DFT results

With r²SCAN+rVV10 on rev-vdW-DF2 geometries, we obtain for an ordered monolayer of the alkyne C6H10 (R-C≡CH → RCC* + ½ H2, R = butyl) on bare Pt(111) substrate (4.28 molecules/nm², 2 per cell) (remark: not checked against measurements; includes a rearrangement of the surface) an average reaction energy per adsorbate (uncoated surface and gas as reference, negative = favourable) of -1.80 eV.

With rev-vdW-DF2, we obtain for an ordered monolayer of the silanetriol C6H3F5O3Si (O-H* + R-Si(OH)3 → O-Si(OH)2R* + H2O, R = pentafluorophenyl) on hydroxylated α-Al2O3(0001), with 15.3 bridging OH per nm² (3.41 molecules per nm², 2 per cell) (remark: not checked against measurements; the silanes aren't cross-linked) an average reaction energy per adsorbate (uncoated surface and gas as reference, negative = favourable) of -0.32 eV and an area-normalized reaction energy with respect to the uncoated substrate and the vapor (negative values favorable) of -1.1 eV/nm².